First-principles data

α-cristobalite SiO2(101) surface with 4.9 single silanol groups per nm², gain peak (mostly the O-H stretch of hydrogen-bonded OH bonded to Si) in the infrared difference spectrum (after less before, reacting groups only, field normal to the surface, 20 cm-1 line width) of the step O-MoCl4* + N2H4 → O-MoCl3(NHNH2)* + HCl (earlier: MoCl5 binds at O-H and loses Cl as HCl), cell covering 1.6 square nanometres by r²SCAN+rVV10 (remark: such values missed their lab check in r2SCAN+rVV10; the product may have lower forms) → harmonic vibrational wavenumber ν̃ 3584 1/cm